First-principles data

We ran HISS on an Al vacancy near the heterointerface of Al0.25Ga0.75N grown pseudomorphically on GaN(0001) (3.5 Å into the Al0.25Ga0.75N from interface 2, the N face, (000-1), of GaN against Al0.25Ga0.75N, at a site bonded to 4 N, Fermi level at the VBM of GaN, against fcc Al) (remark: one site in one model; the defect moves or rebonds away from this site; a hybrid's energy for a metal is a doubtful reference; not checked against measurements) and found that its formation energy of the defect with charge q = +4 is 6.44 eV, its formation energy of the defect with charge q = +3 is 6.88 eV and its formation energy of the defect with charge q = +2 is 8.37 eV.
We ran optB88-vdW//rev-vdW-DF2 on the reaction Al(N(CH3)2)(EtCp)* → Al(EtCp)* + N(CH3)2* on Al-terminated Ni2Al3(10-11) (remark: the same calculation in rev-vdW-DF2 missed its lab check) and found that its activation energy from the adsorbed reactant is 0.74 eV.
We ran r2SCAN+rVV10 with PBEsol's Born charges and ε∞ on rutile-phase TiO2 with 3 boron substituted for titanium and 1 interstitial boron for every 16 formula units (lowest in energy of the configurations sampled, zero-stress P1 structure, undistorted rutile axes a ≤ b, monodomain at 0 K with strain held fixed) (remark: this method missed its lab check; the rutile cell can't hold a distortion that may lower it; the cell is polar, so this may be a frozen ferroelectric's response; undoped rutile TiO2 comes out much too soft) and found that its smallest principal value of the zero-frequency dielectric tensor is 44.6, its intermediate principal static relative permittivity is 50.9 and its largest principal static dielectric constant is 95.7.
We ran binary-encounter-Bethe (BEB) theory on G0W0 levels//ωB97X-D3(BJ) on gaseous SnS2 (name: tin disulfide) (remark: not checked against measurements) and found that its 10 eV total electron ionisation (EI) cross-section is 0.116 Å², its 12 eV total electron ionisation (EI) cross-section is 1.30 Å², its 15 eV total electron ionisation (EI) cross-section is 3.64 Å², its 20 eV total electron ionisation (EI) cross-section is 6.78 Å², its 30 eV total electron ionisation (EI) cross-section is 10.3 Å² and its 50 eV total electron ionisation (EI) cross-section is 12.2 Å².
When the reaction TiCpCl3(g) + 5 Al(C2H5)3(g) → Al3Ti(s) + AlCp(g) + AlCl3(g) + 15 C2H4(g) + 15/2 H2(g) is calculated with ωB97M-V with measured sublimation enthalpies and rev-vdW-DF2's formation energy of the solid (remark: this method missed its lab check), the reaction enthalpy at 298 K is 12.46 eV.
When interstitial Pd in Dy2O3 (space group Ia-3) is calculated with HSE06 (remark: a lower state may be missing; this method missed its lab check on levels), the ZPL position for hole capture by a center of charge 0 is 2.95 eV, the relaxation energy for hole capture in charge state 0 is 1.90 eV, the vertical emission energy for radiative hole capture by the 0 state is 1.05 eV and the emission linewidth at 300 K for hole capture by the 0 charge state is 0.78 eV.
When C_{O}-N_{O} in monoclinic ZrO2 (space group P21/c) (charge +3, on the O site with 3 Zr at 2.05 to 2.16 Å, atom: C with 1 N at 1.18 Å and 2 Zr at 2.45 to 2.49 Å, part of the defect) is calculated with HSE06 ΔSCF on r2SCAN geometries (remark: such values missed their lab check), the C 1s core-level shift with respect to the carbon interstitial in the +4 charge state is -5.06 eV.
We ran PBEsol + non-self-consistent spin-orbit coupling on rescaled r2SCAN geometries on a freestanding 1.76 nm (110) film of Os2Al3 (space group I4/mmm) (at 300 K, for charge transport in the [1-1-1] direction in a slab of 8 atomic planes) (remark: not checked against measurements) and found that its width-normalised Sharvin conductance GSh/W is 6.35 G₀/nm, its Sharvin conductance per unit area is 0.280 ×10¹⁵ S/m², its specific ballistic conductance (G/A) divided by its bulk value is 0.972 and its conductivity ratio σ/σ_bulk assuming equal, constant relaxation times is 0.543.